r2SCAN+rVV10 predicts that one F atom on a suspended h-BN monolayer with an SW defect (the relaxed defect's two sides differ, and one is called the upper, at its deepest site) (remark: bonds of the sheet break open; new bonds form within the sheet; the atom heals the defect) has a height h relative to the sheet's mid-plane (positive above) of 1.79 angstrom, a net atomic charge of F from Bader analysis of -0.84 e, a local moment of F in the PAW sphere of 0.03 μB, a minimum interatomic distance d_min between guest fluorine and the sheet's boron of 1.44 angstrom, a max. atomic displacement (sheet) of 1.04 angstrom and a total magnetization of 1 μB. r2SCAN+rVV10 predicts that one Zr atom on free-standing monolayer h-BN with a 21.8° tilt boundary of pentagons and heptagons, with N-N bonds (at its deepest site) has an out-of-plane position relative to the sheet centre plane of 1.43 angstrom, a net atomic charge of Zr from Bader analysis of 1.99 e, a Zr magnetic moment (Hirshfeld) of 0.00 μB, a total magnetisation of 0.0 μB, a shortest Zr–N distance d_min of 1.98 angstrom and a shortest Zr–B distance d_min of 2.30 angstrom.